Calculated properties

Crystal	Case	Method	HOMO level of the slab before the etch step (E_vac = 0) [eV]	E_LUMO − E_vac of the slab before reaction [eV]	Change in outward dipole moment per cell from the initial surface to the adsorbed products [e Å]
α-cristobalite SiO2(101) surface with 4.9 single silanols/nm²	etch step (*O)3SiF + NH3(g) → (*O)2SiF(NH2) + *OH (NH3 breaking the Si-O back bond), simulation box with 1.63 nm² in-plane area	r2SCAN+rVV10	-8.21	-1.53	0.41